Calculated properties

Formula  Space group  Functional  Energy of formation [eV per atom]
Cd2ZnSe3  P3m1  PBEsol  -0.57
C2Si3  R3m  PBEsol  -0.01
Ca3Al  Fm-3m  PBEsol  -0.06
Zr5Nb2N7  C2/m  PBE  -1.52